HfTiZr2O8 (space group P-1) by SevenNet-0 (machine-learned potential) (remark: doubtful: the cell and its end members may not have kept one structure) => mixing energy relative to HfZrO4 and TiZrO4 in the P21/c structure 6.321 meV atom⁻¹